First-principles data

Calculations on In2CdSe2S2 (C2) with rSCAN (remark: doubtful: it includes the strain energy of another functional's geometry) yield an energy of mixing from CdIn2Se4 and CdIn2S4 in the I-4 structure of 2.767 meV/atom.